Simulation summary

With r²SCAN, we obtain for ordered Zr0.5Ti0.5N (space group C2/m) a lattice constant a of 4.443 Å, a lattice constant b of 4.441 Å, a lattice constant c of 4.429 Å, a density of 6.351 g/cm³, a mean distance to the nearest neighbour of 2.214 Å and a mean distance from Ti to its 6 nearest neighbours of 2.219 Å. Calculations on 1T-TiSe2 (space group P-3m1) (-2.4% uniaxial strain along [1-100]) with r2SCAN+D3(BJ) yield a lattice constant a of 3.476 Å, a lattice constant c of 6.078 Å, a density of 5.297 g/cm³, a mean distance to the nearest neighbour of 2.525 Å, a shortest distance from Ti to its first shell of neighbours of 2.525 Å and a longest distance from Ti to its first shell of neighbours of 2.545 Å. As measured, unstrained TiSe2 (CdI2 type, P-3m1) has a = 3.53, c = 6 Å. As measured, unstrained TiSe2 (hexagonal, P-3m1) has a density of 5.26 g/cm³.